First-principles data

crystal & case & functional & remark & trap energy E_T − E_V for the 0/-1 transition, referenced to the Si valence band [eV] \\
\hline
near-interface B_Si in the SiO₂/Si(001) system & 0.6 Å deep in Si, measured from interface 1 & TASK & one site in one model; the same calculation in HSE06 missed its lab check & 0.42 \\
a Si dangling bond (backed by three Si) with B in place of the Si near the interface of HfSiO4 on Si(001) & 0.6 Å into the Si from interface 2, the lower (001) face of Si against HfSiO4 & HISS & one site in one model; the same calculation in HSE06 missed its lab check & 1.31 \\
a regular Si-Si bond with added N near the interface of Si4O5N2 on Si(001) & 1.0 Å into the Si from interface 1 & HISS & one site in one model; the same calculation in HSE06 missed its lab check & 0.44 \\